r2SCAN on r2SCAN+rVV10 geometries predicts that intact adsorbed Al(NMe2)3 on OH-terminated amorphous HfO₂ (6.7 OH nm⁻²) (coverage 0.84 × 10¹⁴ cm⁻²) (remark: one small patch, and a learned potential made the glass; at best metastable, as a reacted form is lower) has a shift of the vacuum level by the adsorbate (relative to the adsorbate-free surface) of -0.16 eV.

r2SCAN on r2SCAN+rVV10 geometries predicts that intact adsorbed benzotriazole on α-cristobalite SiO2(101) with 2.4 OSiMe3 and 2.4 OH per nm² (coverage 0.61 per nm²) (remark: one of several forms of this termination) has a shift of the vacuum level by the adsorbate (relative to the adsorbate-free surface) of -0.16 eV.

r2SCAN on r2SCAN+rVV10 geometries predicts that intact adsorbed SiMe2(NMe2)2 on hydroxylated anatase TiO₂(001) at a terminal OH coverage of 4.7 nm⁻² (coverage 0.78 × 10¹⁴ cm⁻²) (remark: the real surface's full reconstruction is left out; at best metastable, as a reacted form is lower) has a shift of the vacuum level by the adsorbate (relative to the adsorbate-free surface) of -0.79 eV.